TiHfCN [P4/mmm], +2% biaxial strain in the (001) plane by GGA-PBE → V/N 11.5 Å³/atom
Cd3HgS4 (cadmium mercury sulfide) [Pm] by Stillinger-Weber (force field) → V/N 24.9 Å³/atom
NbSSe [P-6m2] by LDA → V/N 19.4 Å³/atom
MgZn4S5 (magnesium zinc sulfide) [R3m], uniaxial strain ∥ [11-20]: -2.4% by CHGNet 0.3.0 (machine-learned potential) → V/N 20.6 Å³/atom
Hf2TiMoSi4 (hafnium titanium molybdenum silicide) [Pm], -2% isotropic strain within the (001) plane by r²SCAN → V/N 15.4 Å³/atom
TaWTi6C8 (tantalum tungsten titanium carbide) [P2/m] by GFN1-xTB (tight binding) → V/N 9.5 Å³/atom
Ge3Sb2Se3Te3 [C2/m] by GGA-PBEsol → V/N 26.3 Å³/atom
Ta5C6 (tantalum carbide) [P6_3/mcm] by GGA-PBEsol → V/N 11.7 Å³/atom
SnWO5 (tin tungsten oxide) [Amm2] by GGA-PBEsol → V/N 14.0 Å³/atom
ZrHfSe2Te2 [Pm], uniaxial strain ∥ [001]: -0.8% by LDA → V/N 25.7 Å³/atom
Ba2ZrPbO6 (barium zirconium lead oxide) [Fm-3m], +1% isotropic strain within the (111) plane by GGA-PBE → V/N 16.2 Å³/atom
Ba2AsNbO6 [P4/mmm] by GGA-PBE → V/N 14.5 Å³/atom
GaVO4 (gallium vanadium oxide) [Cmmm], at p = 10 GPa by GGA-PBE → V/N 9.7 Å³/atom
Fe4GeSi3 [R3] by LDA → V/N 10.8 Å³/atom
Y3Mn4Si4 [Immm] by GGA-PBE → V/N 17.0 Å³/atom
TaK2SbO6 [P4/mmm] by LDA → V/N 12.4 Å³/atom
FePtNi6 [P4/mmm], +1.5% uniaxial strain along [001] by EAM (force field) → V/N 11.2 Å³/atom
ZrWS3Se [P3m1], at p = 4 GPa by rev-vdW-DF2 → V/N 19.2 Å³/atom
Ba2CaNb3O9 [Cmmm] by GGA-PBEsol → V/N 13.2 Å³/atom
Au-Ag-Sn compound AuAg3Sn4 [P2/m] by GGA-PBEsol → V/N 22.3 Å³/atom
Ru-Co-Al compound Ru2Co3Al5 [P-6m2] by GGA-PBE → V/N 13.7 Å³/atom
TiGe (titanium germanide) [F-43m] by GGA-PBEsol → V/N 23.9 Å³/atom
La-Au compound LaAu [Cmcm], at p = 1 GPa by WC → V/N 26.0 Å³/atom
GeSiC2 [P-6m2] by LDA → V/N 14.4 Å³/atom
Ge2BiSb3Te8 [R3m], +0.75% biaxial strain in the (0001) plane by optB88-vdW → V/N 33.7 Å³/atom
SmHfSi (samarium hafnium silicide) [I4/mmm], at p = 4 GPa by GGA-PBE → V/N 22.6 Å³/atom
CoNi3SiPb3 [Pm] by r²SCAN → V/N 17.0 Å³/atom
Pb2SnTiO6 [P21/c], +3% biaxial strain in the (001) plane by GGA-PBEsol → V/N 13.2 Å³/atom
Co2PtNiSi4 (cobalt platinum nickel silicide) [Pm] by GGA-PBE → V/N 12.8 Å³/atom
CaCu2Ge2 (calcium copper germanide) [I4/mmm] by GGA-PBE → V/N 17.9 Å³/atom
Ru2NF2Cl [Pmmm] by GGA-PBEsol → V/N 13.4 Å³/atom
ZrS2 [P42/nmc] by r²SCAN → V/N 20.8 Å³/atom